SiP2O7 (silicon pyrophosphate) in P21/c, no. 14 by r²SCAN → frequency of the highest phonon mode 1309 cm⁻¹, highest long-wavelength LO phonon frequency ωLO 1309 cm⁻¹, phonon band centre 588 cm⁻¹, Debye temperature from the mean phonon frequency 1127 K, maximum phonon gap 193 cm⁻¹, vibrational energy at 0 K 109.3 meV atom⁻¹
Hg3BeTe4 in I-42m, no. 121, free carriers (electrons) by HSE06 + spin-orbit coupling → highest power factor normalised by the relaxation time at 300 K 0.91 ×10¹⁰ W/(m K² s), highest power factor normalised by the relaxation time at 600 K 3.0 ×10¹⁰ W/(m K² s), highest power factor normalised by the relaxation time at 900 K 9.7 ×10¹⁰ W/(m K² s)
BaGa2O4 (barium gallate) in Cc, no. 9, free carriers (electrons) by HSE06 + spin-orbit coupling → thermopower S with 1e+18 carriers/cm³ at 900 K -517 μV K⁻¹, thermopower S with 1e+19 carriers/cm³ at 900 K -321 μV K⁻¹, thermopower S with 1e+20 carriers/cm³ at 900 K -142 μV K⁻¹
CuBe2GaS4 in I-42m, no. 121 by r²SCAN → refractive index for light polarized perpendicular to the c axis 2.442, refractive index for light polarized along the c axis 2.462
Mn3TiO8 in P63mc, no. 186, at 600 K by r²SCAN+U → lattice thermal conductivity κL in the a direction 11 W/(m K), lattice thermal conductivity along [010] 11 W/(m K), c-axis lattice thermal conductivity 6.7 W/(m K)
Nd3NiAlS7 in P63, no. 173, at 300 K by r²SCAN → third- to second-order force ratio F3/F2 in percent at classical thermal displacements 18, four-phonon scattering as a percentage of all scattering of heat-carrying phonons 5, percentage of lattice thermal conductivity from wave-like tunnelling 11
NbPd2 in Immm, no. 71, at 600 K by r²SCAN → third- to second-order force ratio F3/F2 in percent at classical thermal displacements 22, four-phonon scattering as a percentage of all scattering of heat-carrying phonons 19, percentage of lattice thermal conductivity from wave-like tunnelling 3
Ba2CrNbO6 in P63/mmc, no. 194, at 600 K by r²SCAN+U → lattice thermal conductivity κL in the a direction 2.8 W/(m K), lattice thermal conductivity along [010] 2.8 W/(m K), c-axis lattice thermal conductivity 2.7 W/(m K)
Cu2InGaS4 in I-4, no. 82 by r²SCAN → bandgap temperature coefficient dE_g/dT at 300 K -0.25 meV/K, energy gap shift due to zero-point motion -79 meV, band gap renormalization at 300 K -118 meV, band gap shift ΔEg at 300 K relative to 0 K -39 meV, average high-frequency dielectric constant ε∞ 7.90
ThCr2B6 in Immm, no. 71, p-type transport by r²SCAN + spin-orbit coupling (remark: The undoped crystal's own electrons and holes change the coefficient by 10 μV/K or more up to 10²¹ per cm³ at 300 K, up to 10²¹ at 600 K and up to 10²¹ at 900 K, and the second set's often at heavier doping and lower temperature too. Those values hang on the overlap, and on giving electrons and holes the same relaxation time. r2SCAN can close a real gap) → thermopower S with 1e+18 carriers/cm³ at 300 K 13 μV K⁻¹, thermopower S with 1e+19 carriers/cm³ at 300 K 13 μV K⁻¹, thermopower S with 1e+20 carriers/cm³ at 300 K 13 μV K⁻¹, thermopower S with 1e+21 carriers/cm³ at 300 K 12 μV K⁻¹
Ba6IrP2Br3 in C2/m, at 600 K by r²SCAN+rVV10 → median MFP of heat-carrying phonons 9.1 nm, median speed of heat-carrying phonons 1.5 km/s, thermal-conductivity-weighted median phonon lifetime 5.8 ps
BiInS2 in C2/c, no. 15 by r²SCAN + spin-orbit coupling (remark: The undoped crystal's own electrons and holes change the coefficient by 10 μV/K or more up to 10²¹ per cm³ at 300 K, up to 10²¹ at 600 K and up to 10²¹ at 900 K, and the second set's often at heavier doping and lower temperature too. Those values, of which some even have their sign reversed, hang on the overlap, and on giving electrons and holes the same relaxation time. r2SCAN can close a real gap. HSE06 gives these bands no gap) → electrical conductivity per relaxation time σ/τ of the undoped material in its most conductive direction at 300 K 370 ×10¹⁸ per Ω m s, electrical conductivity per relaxation time σ/τ of the undoped material in its most conductive direction at 600 K 370 ×10¹⁸ per Ω m s, electrical conductivity per relaxation time σ/τ of the undoped material in its most conductive direction at 900 K 370 ×10¹⁸ per Ω m s, undoped conductivity-to-relaxation-time ratio in the second most conductive principal direction at 300 K 350 ×10¹⁸ per Ω m s, undoped conductivity-to-relaxation-time ratio in the second most conductive principal direction at 600 K 350 ×10¹⁸ per Ω m s, undoped conductivity-to-relaxation-time ratio in the second most conductive principal direction at 900 K 350 ×10¹⁸ per Ω m s
BiSb3Te3S3 in Cm, no. 8, p-type transport by r²SCAN + spin-orbit coupling (remark: The undoped crystal's own electrons and holes change the coefficient by 10 μV/K or more up to 10¹⁸ per cm³ at 300 K, up to 10¹⁹ at 600 K and up to 10¹⁹ at 900 K, and the second set's often at heavier doping and lower temperature too. Those values, of which some even have their sign reversed, hang on the gap, and on giving electrons and holes the same relaxation time. r2SCAN usually makes a gap too narrow. HSE06 gives these bands a gap of 0.27 eV) → highest power factor normalised by the relaxation time at 300 K 10 ×10¹⁰ W/(m K² s), highest power factor normalised by the relaxation time at 600 K 23 ×10¹⁰ W/(m K² s), highest power factor normalised by the relaxation time at 900 K 32 ×10¹⁰ W/(m K² s)
Heusler ScPd2Sn in Fm-3m, no. 225 by PBEsol + spin-orbit coupling → superconducting gap Δ 0.40 meV, superconducting gap spread 76 %, London length λL 60 nm, ξ 160 nm, electronic heat capacity coefficient renormalised by electron-phonon coupling 7.3 mJ/(K² mol of formula units), density of states at the Fermi level for both spins 0.44 per eV per atom
K2PtH6 (potassium hexahydridoplatinate) in Fm-3m, no. 225 by r²SCAN → highest polar LO phonon frequency 1817 cm⁻¹
Ba4In6O13 in Iba2, no. 45 by r²SCAN (remark: signs depend on the cell's orientation) → electronic term of the EO tensor element r23 0.40 pm/V, electronic term of the EO tensor element r42 0.42 pm/V, electronic term of the EO tensor element r33 0.69 pm/V, electronic term of the EO tensor element r51 0.06 pm/V, electronic term of the EO tensor element r13 0.06 pm/V
Cu3Sn in P63/mmc, Cu 2p core level, reference: copper, in space group 225 by r²SCAN → binding energy with respect to EF 933.18 eV, ΔBE 0.48 eV, core-level binding energy shift due to initial-state effects 0.31 eV, final-state contribution to the CLS 0.18 eV
Mg3CdO4 in Cmmm, no. 65 by r²SCAN → theoretical direct gap Eg^dir 3.33 eV
MnZrSnO6 in P42nm, no. 102 by r²SCAN+U → root-mean-square displacement of Mn along one axis at 0 K 0.034 Å, root-mean-square displacement of Zr along one axis at 0 K 0.034 Å, root-mean-square displacement of Sn along one axis at 0 K 0.030 Å, root-mean-square displacement of O along one axis at 0 K 0.054 Å
Pb6LaO7Cl in C2/m, no. 12 by r²SCAN+rVV10 and r²SCAN → αe 1.97, binding energy of the electron polaron 78 meV, polaronic electron mass 0.83 m_e, average LO phonon energy 38 meV
chenite (Pb4Cu(SO4)2(OH)6) by r²SCAN and HSE06 → highest polar LO phonon frequency 3727 cm⁻¹
HfRhBi in F-43m by r²SCAN → total (electronic + ionic) dielectric constant 24.8
Ag2Al2Te3S in C2, no. 5 by r²SCAN+rVV10 → V/N 27.6 Å^3/atom
CdZnTeSe in I212121, no. 24 by r²SCAN+rVV10 → first-neighbor distance r(Zn–Se) 2.47 Å, first-neighbor distance r(Zn–Te) 2.62 Å, first-neighbor distance r(Cd–Se) 2.68 Å
Cu2MnSiTe4 in I-42m, no. 121, at 600 K by r²SCAN+rVV10 → lattice heat conductivity 2.7 W/(m K), κL (isotopically pure) 2.8 W/(m K), lattice thermal conductivity of a polycrystal with 100 nm grains 1.6 W/(m K), lattice thermal diffusivity 1.8 mm²/s, isochoric volumetric heat capacity 1.52 MJ/(m³ K), Cv-weighted anharmonic phonon linewidth as % of frequency 3.7
Mg6MnO8 in Fm-3m, no. 225 by PBEsol+U → total (electronic + ionic) dielectric constant 9.2
Ba2In2O5 in P4/mmm by r²SCAN → wavenumber of the most intense infrared band 547 cm⁻¹, IR intensity of the most intense mode 1940 km/mol, sum of IR intensities 6053 km/mol, highest polar LO phonon frequency 742 cm⁻¹
In2PaBr6 in P21/c, no. 14 by r²SCAN+rVV10 → average In vibrational frequency ωav 45 cm⁻¹, average Pa vibrational frequency ωav 100 cm⁻¹, average Br vibrational frequency ωav 89 cm⁻¹
cubic Zn2Ti3O8, p-type transport by HSE06 + spin-orbit coupling → thermopower S with 1e+18 carriers/cm³ at 600 K 786 μV K⁻¹, thermopower S with 1e+19 carriers/cm³ at 600 K 588 μV K⁻¹, thermopower S with 1e+20 carriers/cm³ at 600 K 389 μV K⁻¹, thermopower S with 1e+21 carriers/cm³ at 600 K 194 μV K⁻¹
Ba2CrTaS6 in R-3m by r²SCAN → net spin moment 0.00 μB per atom
W3MoS8 in P-6m2, no. 187 by r²SCAN and r²SCAN+rVV10 → largest linear electro-optic coefficient 0.09 pm/V, (n³r)_max 4.64 pm/V, maximum electro-optic figure of merit n³r/ε (ε along the field) 0.35 pm/V
V2GaC in P63/mmc by r²SCAN → mean linear CTE at 300 K 7.5 ppm/°C, average linear CTE (300–1000 K) 8.7 ppm/°C, αL (full QHA, 300 K) 7.7 ppm/°C, electronic part of the thermal expansion 0.1 ppm/°C, average Gruneisen parameter at 300 K 1.48, rate of pressure rise with temperature at constant volume at 300 K 4.1 MPa/K